{"formula": "Sc2ZrIn", "sg": "I4/mmm", "case": "(100) surface, 6.6 Å film", "xc": "BEEF-vdW", "workfunction [eV]": 3.59}
{"formula": "NbRh2Zn", "sg": "I4/mmm", "case": "(100) surface, 8.1 Å film", "xc": "HISS", "workfunction [eV]": 4.40}
{"formula": "monoclinic MoReS6Ti", "sg": "Cm, monoclinic", "case": "nanosheet, 2 layers", "xc": "HSE06+D3(BJ)", "workfunction [eV]": 5.62}
{"formula": "Fe4Al3Si", "sg": "P4/mmm", "case": "(110) surface, 6.0 Å film", "xc": "r2SCAN meta-GGA", "remark": "doubtful", "workfunction [eV]": 4.66}
{"formula": "CoNi5", "sg": "Cmmm", "case": "(100) surface, 10.4 Å film", "xc": "r2SCAN meta-GGA", "workfunction [eV]": 4.83}
{"formula": "CaPd4Ga2Al", "sg": "R-3m", "case": "(10-10) surface, 5.0 Å film", "xc": "HSEsol", "workfunction [eV]": 3.99}
{"formula": "tetragonal CaIr2ScTa", "sg": "I-4m2, tetragonal", "case": "(1 0 0) face, 4.3 Å film", "xc": "MS-B86bl", "workfunction [eV]": 3.18}
{"formula": "Pt2Ni", "sg": "I4/mmm", "case": "(100) surface, 5.4 Å film", "xc": "DFT (PBEsol)", "workfunction [eV]": 5.35}
{"formula": "orthorhombic Ag2O4P", "sg": "Fddd, orthorhombic", "case": "(0 0 1) face, 11.8 Å film", "xc": "HSE06 hybrid DFT", "workfunction [eV]": 8.05}
{"formula": "orthorhombic Ga2NiSc", "sg": "Cmcm, orthorhombic", "case": "(0 1 0) face, 18.9 Å film", "xc": "vdW-DF3-opt1", "workfunction [eV]": 3.57}
{"formula": "hexagonal GeNbRu", "sg": "P-6m2, hexagonal", "case": "(11-20) face, 6.4 Å film", "xc": "HSE06 hybrid DFT", "workfunction [eV]": 4.46}
{"formula": "monoclinic AgO6Sr5", "sg": "C2/m, monoclinic", "case": "(0 1 0) face, 10.5 Å film", "xc": "HSE06 hybrid DFT", "workfunction [eV]": 2.56}
{"formula": "monoclinic Al3Ca2Ir2", "sg": "C2/m, monoclinic", "case": "(1 0 0) face, 9.4 Å film", "xc": "r2SCAN meta-GGA", "workfunction [eV]": 3.41}
{"formula": "trigonal Ag2BiIn5Ni2", "sg": "P3m1, trigonal", "case": "(11-20) face, 6.8 Å film", "xc": "HISS", "workfunction [eV]": 4.27}
{"formula": "trigonal CoRu2", "sg": "P-3m1, trigonal", "case": "(0001) face, 12.6 Å film", "xc": "DFT-LDA", "remark": "doubtful", "workfunction [eV]": 5.59}
{"formula": "CuAl5", "sg": "Pmmm", "case": "(110) surface, 6.7 Å film", "xc": "DFT-LDA", "workfunction [eV]": 4.18}
{"formula": "ordered InSe0.75S0.25", "case": "neutral In vacancy (site 3 of 8) in a sheet, 32-atom cell", "xc": "r²SCAN+rVV10", "remark": "doubtful", "workfunction [eV]": 5.83}
{"formula": "hexagonal CuNi5", "sg": "P-6m2, hexagonal", "case": "(11-20) face, 4.9 Å film", "xc": "HSE06 hybrid DFT", "remark": "doubtful: the cells may be in different spin or electronic states, so their differences needn't come from the stated change", "workfunction [eV]": 4.19}
{"formula": "cubic AlGaGe", "sg": "F-43m, cubic", "case": "(1 1 0) face, 6.6 Å film", "xc": "r2SCAN meta-GGA", "workfunction [eV]": 4.35}
{"formula": "tetragonal AuRuTa", "sg": "I4mm, tetragonal", "case": "(1 1 0) face, 11.7 Å film", "xc": "MGGAC", "workfunction [eV]": 4.85}
{"formula": "tetragonal AgAuZr2", "sg": "I4/mmm, tetragonal", "case": "(1 0 0) face, 6.3 Å film", "xc": "r²SCAN+SOC", "workfunction [eV]": 3.80}
{"formula": "Zr4NbZn5", "sg": "P4/mmm", "case": "(110) surface, 4.8 Å film", "xc": "DFT (PBEsol)", "workfunction [eV]": 4.37}
{"formula": "F6PdTa", "case": "nanosheet", "xc": "DFT (PBEsol)", "workfunction [eV]": 6.08}
{"formula": "tetragonal HfZn3Zr2", "sg": "P4/mmm, tetragonal", "case": "(1 1 0) face, 9.3 Å film", "xc": "SOGGA", "workfunction [eV]": 4.10}
{"formula": "cubic Te", "sg": "Pm-3m, cubic", "case": "(0 0 1) face, 9.5 Å film", "xc": "HSE06 hybrid DFT", "workfunction [eV]": 4.47, "observed": "Te (hexagonal, P3121): work function 4.95 eV"}
{"formula": "Pd2AgZn6", "sg": "P-62m", "case": "(10-10) surface, 6.4 Å film", "xc": "DFT (PBEsol)", "workfunction [eV]": 4.64}
{"formula": "Ta2Pd", "sg": "Fmmm", "case": "(010) surface, 12.8 Å film", "xc": "rev-vdW-DF2", "workfunction [eV]": 4.52}
{"formula": "rhombohedral Se3Sn2", "sg": "R-3c, rhombohedral", "case": "(10-11) face, 8.7 Å film", "xc": "rMGGAC", "remark": "doubtful: the run may have ended in a false, metastable or unconverged electronic or spin state", "workfunction [eV]": 5.11}
{"formula": "trigonal AgPt2", "sg": "P-3m1, trigonal", "case": "(0001) face, 14.0 Å film", "xc": "optB88-vdW", "remark": "doubtful", "workfunction [eV]": 6.14}
{"formula": "La2PtAs2", "sg": "P63/mmc", "case": "(10-10) surface, 15.0 Å film", "xc": "r2SCAN meta-GGA", "workfunction [eV]": 3.11}
{"formula": "orthorhombic NZnZr3", "sg": "Cmcm, orthorhombic", "case": "(1 1 0) face, 12.7 Å film", "xc": "DFT (PBEsol)", "workfunction [eV]": 3.31}
{"formula": "hexagonal C2GaGeV4", "sg": "P-6m2, hexagonal", "case": "(11-20) face, 5.9 Å film", "xc": "DFT (PBEsol)", "workfunction [eV]": 4.04}